DFT results

We ran r2SCAN meta-GGA on Zn-doped wurtzite BeO with Zn on 16.7% of cation sites (fully relaxed, single Be$_{40}$Zn$_8$O$_{48}$ SQS) (remark: not checked against measurements) and found that its static permittivity perpendicular to c (at fixed strain) is 7.47, its static permittivity along c (at fixed strain) is 8.39, its optical permittivity perpendicular to c is 3.13 and its optical permittivity along c is 3.20.
When strontium- and zirconium-codoped wurtzite GaN, with 12.5% and 12.5% of cation sites occupied, respectively (fully relaxed, single Ga$_{36}$Sr$_6$Zr$_6$N$_{48}$ SQS) is calculated with DFT-LDA (remark: not checked against measurements), the static permittivity perpendicular to c (at fixed strain) is 12.32 and the static permittivity along c (at fixed strain) is 13.88.
When wurtzite Al$_{0.75}$Sc$_{0.25}$N with hafnium substituted on 6.25% of cation sites and a compensating cation-vacancy concentration of 2.08% of cation sites (film orientation (0001), -1% biaxial strain, Al$_{32}$Sc$_{12}$Hf$_3$N$_{48}$ simulation cell, one quasi-random structure) is calculated with r2SCAN meta-GGA (remark: not checked against measurements), the static permittivity perpendicular to c (at fixed strain) is 9.37 and the static permittivity along c (at fixed strain) is 14.36.
We ran HSE06 hybrid DFT on wurtzite-type AlN with B substituting 25% of the cations in c-axis-oriented columns (σ = 0, Al$_{36}$B$_{12}$N$_{48}$ supercell) and found that its static permittivity perpendicular to c (at fixed strain) is 8.62 and its static permittivity along c (at fixed strain) is 9.70.
We ran HSE06 hybrid DFT on In-substituted wurtzite AlN (16.7% of all cation sites) with neighboring c-plane cation layers filled one by one (σ = 0, Al$_{40}$In$_8$N$_{48}$ supercell) and found that its static permittivity perpendicular to c (at fixed strain) is 8.39 and its static permittivity along c (at fixed strain) is 9.48.
When zinc- and tantalum-codoped wurtzite AlN, with 4.17% and 2.08% of cation sites occupied, respectively (fully relaxed, single Al$_{45}$Zn$_2$TaN$_{48}$ SQS) is calculated with DFT-LDA, the static permittivity perpendicular to c (at fixed strain) is 8.41 and the static permittivity along c (at fixed strain) is 10.12.
We ran DFT-LDA on Sc-doped wurtzite GaN with Sc on 29.2% of cation sites (fully relaxed, single Ga$_{34}$Sc$_{14}$N$_{48}$ SQS) (remark: not checked against measurements) and found that its static permittivity perpendicular to c (at fixed strain) is 10.82 and its static permittivity along c (at fixed strain) is 13.04.
When Ga-doped wurtzite Al$_{0.75}$Sc$_{0.25}$N with Ga on 33.3% of cation sites (fully relaxed, single Al$_{20}$Ga$_{16}$Sc$_{12}$N$_{48}$ SQS) is calculated with DFT-LDA, the static permittivity perpendicular to c (at fixed strain) is 9.97 and the static permittivity along c (at fixed strain) is 12.46.
When B-doped wurtzite Al$_{0.67}$Sc$_{0.33}$N with B on 12.5% of cation sites (fully relaxed, single Al$_{26}$Sc$_{16}$B$_6$N$_{48}$ SQS) is calculated with HSE06 hybrid DFT, the static permittivity perpendicular to c (at fixed strain) is 10.27 and the static permittivity along c (at fixed strain) is 16.21.
We ran r2SCAN+rVV10 on sodium- and indium-codoped wurtzite ZnO, with 8.33% and 8.33% of cation sites occupied, respectively (fully relaxed, single Zn$_{40}$Na$_4$In$_4$O$_{48}$ SQS) (remark: not checked against measurements) and found that its static permittivity perpendicular to c (at fixed strain) is 9.09 and its static permittivity along c (at fixed strain) is 10.16.
We ran DFT (PBEsol) on Cd-doped wurtzite ZnO with Cd on 4.17% of cation sites (fully relaxed, single Zn$_{46}$Cd$_2$O$_{48}$ SQS) (remark: not checked against measurements) and found that its static permittivity perpendicular to c (at fixed strain) is 10.29 and its static permittivity along c (at fixed strain) is 11.12.
When Lu-doped wurtzite AlN with Lu on 33.3% of cation sites (fully relaxed, single Al$_{32}$Lu$_{16}$N$_{48}$ SQS) is calculated with r2SCAN meta-GGA, the static permittivity perpendicular to c (at fixed strain) is 9.31 and the static permittivity along c (at fixed strain) is 12.15.
When wurtzite AlN with Mg on 8.33% of the cation sites and Zr on 8.33% of the cation sites ((0001) film at 0% biaxial strain, one quasi-random Al40Mg4Zr4N48 cell) is calculated with DFT-LDA (remark: not checked against measurements), the static permittivity perpendicular to c (at fixed strain) is 8.95 and the static permittivity along c (at fixed strain) is 11.68.
When Yb-doped wurtzite AlN with Yb on 4.17% of cation sites (fully relaxed, single Al$_{46}$Yb$_2$N$_{48}$ SQS) is calculated with r2SCAN meta-GGA, the static permittivity perpendicular to c (at fixed strain) is 8.02 and the static permittivity along c (at fixed strain) is 9.53.
We ran DFT-LDA on wurtzite GaN with Zn on 8.33% of the cation sites and Ge on 8.33% of the cation sites (stress-free, one quasi-random Ga40Zn4Ge4N48 cell) (remark: not checked against measurements) and found that its static permittivity perpendicular to c (at fixed strain) is 10.06 and its static permittivity along c (at fixed strain) is 11.19.
When Ga-doped wurtzite Al$_{0.75}$Sc$_{0.25}$N with Ga on 16.7% of cation sites (film orientation (0001), -1% biaxial strain, Al$_{28}$Sc$_{12}$Ga$_8$N$_{48}$ simulation cell, one quasi-random structure) is calculated with r2SCAN meta-GGA (remark: not checked against measurements), the static permittivity perpendicular to c (at fixed strain) is 9.24 and the static permittivity along c (at fixed strain) is 11.52.